Calculated properties

Task: estimate the RPBE//r²SCAN+rVV10 result for the etch step NF3(g) → F (on 1 Zn) + F (on 2 Zn) + NF (on 1 O), with the surface's Zn-O formed, and Zn-O parted (NF3 breaking its N-F bond) on clean wurtzite ZnO(10-10) surface (cell area 1.34 nm²) (remark: not checked against measurements).
Answer: energy of adsorption before reaction (negative = favourable) 0.18 eV and reaction energy ΔE$_{r}$ (product relative to isolated reactants) -2.46 eV

Task: estimate the hybrid DFT (HSE06) result for a regular Si atom (as a self-trapping site) near the interface of SiO2 on the polar faces of 4H-SiC (model 3) (C-face (000-1) 4H-SiC/a-SiO$_{2}$ interface 2, site 1.9 Å into the SiO$_{2}$, bonded to 4 O) (remark: one site in one model).
Answer: total spin magnetisation in charge state 0 0.00 Bohr magnetons

Task: estimate the DFT (r2SCAN) result for O on Ge's site in zinc-blende GeSi [F-43m] (ordered model, charge -1, 1 unpaired electron, O relaxed off the site, like an interstitial beside a vacancy).
Answer: oxygen–silicon separation (2 closest Si atoms neighbouring O or its initial position) 1.67 angstrom, longitudinal force constant between O and each of the 2 nearest Si atoms neighboring it or its starting site 17.8 eV/Å², interatomic distance between O and the 3rd through 4th nearest of the silicon atoms neighboring it or its unrelaxed position 3.10 angstrom and radial force constant for the 3rd to 4th shortest O–Si contacts (counting Si atoms neighbouring O or its unrelaxed site) 0.7 eV/Å²

Task: estimate the DFT (r2SCAN) result for an O atom (bonded to 1 In and 3 Zn; 3.69 Å from the defect) at interstitial H (charge -1; as a hydroxyl; nearest metals Zn at 2.5 Å, Zn at 2.6 Å, In at 2.8 Å, Ga at 3.0 Å and In at 3.2 Å) in amorphous In-Ga-Zn oxide (In:Ga:Zn = 2:1:3) (remark: not checked against measurements; a learned potential made the glass; it may ionize in a larger cell; metals trap two of the electrons, and in HSE06 such forms are almost never as stable as charge +1; includes a lasting rearrangement of the glass; without the cell's charged background, about 0.2 eV higher per unit of positive charge; with the core hole its sign may differ).
Answer: O 1s XPS binding energy shift (initial-state approximation) referenced to the mean of all O sites in the defect-free film -0.07 eV and initial-state ΔBE(O 1s) vs. the same atom without the defect -0.22 eV

Q: What does r²SCAN+rVV10 give for initially bare anatase TiO2(001), after replacing 5.5 O per nm² by 2 Cl each (1.28 nm² cell) (remark: a rebuilt layer, which a real surface needn't reach; the starting surface has a lower form)?
A: The N$_{broken}$ (back bonds, per cell) is 3.

Task: estimate the DFT (r2SCAN) result for the H–Be complex (H$_{\mathrm{i}}$–Be$_{\mathrm{B}}$) in zinc-blende BAs (charge 0, Cs symmetry, local vibrational mode: the highest of 5, mainly a stretch of Be-H).
Answer: 1D anharmonic fundamental frequency along this mode 1809 cm⁻¹, anharmonic v = 0 → 2 transition wavenumber 3558 cm⁻¹, anharmonic fundamental wavenumber with deuterium substituted for hydrogen 1340 cm⁻¹, anharmonic H/D frequency ratio 1.351 and percentage change in wavenumber from harmonic to anharmonic -3.2 %

Task: estimate the r²SCAN+rVV10 result for GaMe3 adsorbed on α-cristobalite SiO2(101) with 4.9 OCH3 per nm² (non-dissociative adsorption, θ = 0.61 nm⁻²) (remark: at best metastable, as a reacted form is lower in r2SCAN+rVV10).
Answer: energy cost of deforming the surface to its adsorbed geometry 0.21 eV, E(adsorbate in adsorbed geometry) − E(relaxed free adsorbate) 0.12 eV, ΔE$_{int}$ of the deformed adsorbate and slab -1.07 eV and adsorption energy contribution from nonlocal vdW correlation -0.40 eV

Q: What does DFT (r2SCAN) give for Al substituting for Si (AlSi) in TiSi$_{2}$ [#63] (energetically preferred site among the inequivalent ones) (remark: not checked against measurements)?
A: The Al impurity formation energy, referenced to bulk Al and bulk Si is -0.12 eV.

Task: estimate the r²SCAN+rVV10 result for a loss peak (mostly the Si-H stretch of SiH bonded to three Si) in the infrared difference spectrum (after less before, reacting groups only, field normal to the surface, 20 cm-1 line width) of the step Br* + H* → HBr(g) (at the two atoms of one dimer (Si-Br and Si-H)) on otherwise clean Si(001)-(2×1) surface (2.4 nm² surface cell) (remark: not checked against measurements; the product may have lower forms).
Answer: IR intensity loss per cell (equivalent single line of the same peak height) 11 km/mol

Q: What does B3LYP-D4/C-PCM give for the third intermediate in the aqueous cleavage of the Si-Si bond of SiF3-Si(SiH3)(GeH3)2 (a cluster model of SiGe) by OH⁻ (3 further explicit waters, etchant at 1 mol/L, associative path; at this point: with the bond broken and a new group on the center)?
A: The silicon–silicon separation along the bond to the leaving group is 4.718 angstrom, the new Si–O bond length is 1.557 angstrom and the angle between the newly formed bond and the leaving-group bond is 66 degrees.

Q: What does DFT (r2SCAN) give for an O atom (bonded to 2 Ga and 1 Zn; 3.96 Å from the defect) at interstitial H (charge +1; as a hydroxyl; nearest metals Ga at 2.3 Å, Zn at 2.5 Å, Zn at 2.5 Å, Ga at 2.9 Å and Ga at 3.1 Å) in a-Ga-Zn-O (cation ratio Ga:Zn = 2:1) (remark: such values missed their lab check; a learned potential made the glass)?
A: The ¹⁷O C_Q is 6.07 MHz and the asymmetry parameter η of the electric field gradient tensor is 0.16.

Task: estimate the r²SCAN+rVV10 result for antipolar orthorhombic (Pbca) HfO2 with N on 3.12% of the anion sites and compensating vacancies on 1.56% of the O sites (clamped to the polar phase's (001) plane at 0% biaxial strain, in its own lowest orientation, Hf32O61N2 cell) (remark: not checked against measurements).
Answer: calculated bandgap energy (counting any defect levels) 3.72 eV